DFT results

TiCrN2 in P4/mmm, no. 123 | DFT (LDA) (remark: doubtful: the cell and its end members may not have kept one structure) | mixing energy relative to TiN and CrN in the Fm-3m structure 0.744 meV/atom
TiCr3N4 in Pm-3m, no. 221 | WC (remark: not the ground state; doubtful: it includes the strain energy of another functional's geometry) | mixing energy relative to TiN and CrN in the Fm-3m structure -44.36 meV/atom
Ti3CrN4 in Pm-3m, no. 221 | DFT-r2SCAN (remark: doubtful: the cell and its end members may not have kept one structure) | mixing energy relative to TiN and CrN in the Fm-3m structure -13.77 meV/atom